Computed values

Within r2SCAN+rVV10, NiMnTe4 (space group P2/m) is found to have a quadrupole coupling size (Mn) of 8.63 MHz and a highest NQR line (Mn) of 2.36 MHz.
Within r2SCAN+rVV10, La4SiBi2 (space group I-42d, tetragonal) is found to have a nearest neighbours (La–Si) of 3.03 Å and a nearest neighbours (La–Bi) of 3.26 Å.
TlCuOsO5 (space group C2/c, monoclinic) was studied in r²SCAN, where its formation energy equals -0.93 eV per atom.
Within r2SCAN+U+rVV10, Cs2CdCrCl6 (space group I4/mmm, tetragonal) is found to have a nearest neighbours (Cr–Cl) of 2.41 Å, a nearest neighbours (Cd–Cl) of 2.51 Å and a nearest neighbours (Cs–Cl) of 3.61 Å.
Within r2SCAN+rVV10, Cs4Tc6Se13 (space group C2/c, monoclinic) is found to have a formation energy of -0.88 eV per atom.
Sr2MgRh4Ge3 (space group P-4m2, tetragonal) was studied in r²SCAN, where its volume equals 18.9 Å³ per atom.
Within r²SCAN, Ni4IrPd (space group P4/mmm) is found to have an electrons per atom (filled shells, Ni 3d) of 8.8, a band centre from the Fermi level (filled shells, Ni 3d) of -2.18 eV, an electrons per atom (filled shells, Ir 5d) of 8.0, a band centre from the Fermi level (filled shells, Ir 5d) of -3.60 eV, an electrons per atom (filled shells, Pd 4d) of 9.3 and a band centre from the Fermi level (filled shells, Pd 4d) of -3.35 eV.
Within r²SCAN, C12H10Br3N2Sb (space group P-1, triclinic) is found to have a r2SCAN gap without the coupling of 1.81 eV.
Within r2SCAN+rVV10, Rb2KGaAs2 (space group Ibam, orthorhombic) is found to have an energy above hull of 0.0 meV/atom, a cohesive energy of 2.55 eV/atom and a density of 3.70 g/cm³.
CsAgPuS3 (space group Cmcm, orthorhombic) was studied in r2SCAN+rVV10, where its mean electron effective mass equals 7.60 electron masses.
MgSn2 (space group R-3m) was studied in r²SCAN, where its resistivity times mean free path along worst axis equals 25.0 ×10⁻¹⁶ Ω m².
Within r²SCAN, LaYRhGa (space group Amm2, orthorhombic) is found to have an elastic constant (C44) of 33.0 GPa, an elastic constant (C55) of 33.4 GPa and an elastic constant (C66) of 23.5 GPa.
Within r2SCAN + SOC, wurtzite SiC is found to have a valence spin splitting of 0.00 meV and a conduction spin splitting of 0.00 meV.
Within r2SCAN+U+rVV10, ordered Rb1.5Na0.5CoCl4 (space group P-3m1, trigonal) is found to have a field gradient Vzz (Na) of -0.31 ×10²¹ V/m², a field gradient's asymmetry (Na) of 0.00, a quadrupole coupling size (Na) of 0.767 MHz, a highest NQR line (Na) of 0.384 MHz, a field gradient Vzz (Co) of 0.85 ×10²¹ V/m² and a field gradient's asymmetry (Co) of 0.01.
Within r²SCAN, Mn4Cu2Ga3 (space group P-6m2, hexagonal) is found to have a net magnetic moment of 0.00 μB per atom.
Within r2SCAN+rVV10, NiMnFeTe3 (space group P2_1/m, monoclinic) is found to have a nearest neighbours (Ni–Te) of 2.50 Å, a nearest neighbours (Fe–Te) of 2.60 Å and a nearest neighbours (Ni–Mn) of 2.68 Å.
Within r²SCAN, Sr2Pd6AlAs (space group R-3m, rhombohedral) is found to have a states at the Fermi level of 0.11 per eV per atom.
Within r2SCAN+rVV10, Y4ScTe5 (space group I4/mmm, tetragonal) is found to have a resistivity times mean free path along worst axis of 140 ×10⁻¹⁶ Ω m².
Ba2Zn3Al5 (space group Ibam, orthorhombic) was studied in r²SCAN, where its reflectance (450 nm) equals 57 %, its reflectance (550 nm) equals 54 %, its reflectance (633 nm) equals 56 % and its reflectance (650 nm) equals 55 %.
S (space group P3121) was studied in r2SCAN+rVV10, where its hole mass (in the ab plane) equals 0.95 m_e and its hole mass (along c) equals 0.83 m_e.
Within r²SCAN, Ca2PdIn6 (space group P-3m1, trigonal) is found to have an interband ε2 (0.5 eV) of 97, an interband ε2 (0.75 eV) of 69, an interband ε2 (1 eV) of 54, an interband ε2 (1.25 eV) of 36, an interband ε2 (1.5 eV) of 23 and an interband ε2 (2 eV) of 13.
PbBi6O4(PO4)4 (space group P-1) was studied in r²SCAN, where its shear modulus equals 37.4 GPa, its Young's modulus equals 94.6 GPa, its Poisson ratio equals 0.26, its density equals 7.38 g/cm³, its hydrostatic bulk modulus equals 66.3 GPa and its universal anisotropy index equals 0.89.
Within r²SCAN, Sr2IrPtGa4 (space group Amm2, orthorhombic) is found to have an elastic constant (C44) of 20.1 GPa, an elastic constant (C55) of 28.4 GPa and an elastic constant (C66) of 56.7 GPa.
CdInPS (space group R3m, rhombohedral) was studied in r2SCAN+rVV10, where its mean Bader charge (Cd) equals 0.84 e, its mean Bader charge (In) equals 1.05 e, its mean Bader charge (P) equals -0.94 e and its mean Bader charge (S) equals -0.96 e.